Calculated properties

According to PET-OMAD-S (machine-learned potential), Ag2CdSnSe2S2 [Pm] has a ΔHf of -0.26 eV atom⁻¹.
According to PET-OMAD-S (machine-learned potential), ordered Mg0.2Hg0.8S0.2Se0.8 [No. 160] has a lowest optical phonon frequency at Γ (imaginary shown as negative) of 15.69 cm⁻¹.
According to PBEsol, CHf3N3Ti [No. 25] has a calculated density of 11.88 g/cm³, a mean nearest-neighbour distance of 2.205 Å, a lattice parameter a of 3.159 Å, a unit cell dimension b of 4.471 Å, a c lattice constant of 6.311 Å and a mean bond length between the Ti site and its 6 nearest neighbours of 2.216 Å.
According to PBEsol, CoIn2Sc3 [No. 123] has a magnetic moment of 0.06 Bohr magnetons per atom.
At the r2SCAN level, AgCd2GaTe4 [I-42m] (+1% biaxial strain in the (001) plane) shows a calculated minimum direct energy gap of 0.897 eV.
According to r²SCAN+rVV10, GeNaO4Sc [No. 82] has a ΔHf of -2.49 eV atom⁻¹.
At the r2SCAN level, CaPt2Ti2 [No. 139] shows a calculated density of 8.699 g/cm³, a mean nearest-neighbour distance of 2.711 Å, a lattice parameter a of 4.372 Å, a c lattice constant of 10.51 Å and a mean bond length between the Ti site and its 4 nearest neighbours of 2.549 Å.
According to r2SCAN, Cl4HgK2 [No. 12] has a ⟨ε∞⟩ of 2.874 and a n_avg (long-wavelength limit, mean over directions) of 1.695.
At the HSE06 level, Co2FeTa2V [No. 12] shows an average DOS within approximately ±0.2 eV of the Fermi level of 0.788 states/eV per atom.
At the HSE06 level, BaLaNO [No. 160] (+1% biaxial strain in the (10-10) plane) shows a calculated band gap of 1.97 eV.
At the GW (G0W0@r²SCAN) level, CaCd2Na2Te4 [No. 12] shows a calculated band gap of 2.34 eV.
According to MACE-MPA-0 (machine-learned potential), CaNNiP [No. 129] has a lowest optical phonon frequency at Γ (imaginary shown as negative) of 136.6 cm⁻¹.
At the PBEsol level, B5PAsSb3 [R3m] (-1.5% biaxial strain in the (10-10) plane) (remark: without LO-TO splitting) shows a highest-frequency Γ mode without LO–TO splitting of 779 cm⁻¹.
According to r2SCAN, ordered AlAs0.2Sb0.8 [No. 160] (-2.4% biaxial strain in the (0001) plane) has a lowest optical phonon frequency at Γ (imaginary shown as negative) of 39.80 cm⁻¹, a lattice thermal conductivity at 300 K, averaged over x, y and z of 35.44 W m⁻¹ K⁻¹, a phonon thermal conductivity κph in the plane normal to c at 300 K of 38.69 W m⁻¹ K⁻¹ and an average lattice thermal conductivity of the isotopically pure crystal at 300 K of 36.21 W m⁻¹ K⁻¹.
According to PBEsol+D3(BJ), LiSr2O6I [R-3] has a CBM effective mass of 0.74 m_e.
At the TPSS level, Rb2ClBr [P4/mmm] (on the lattice of Cs2ClBr) shows a calculated band gap of 4.59 eV.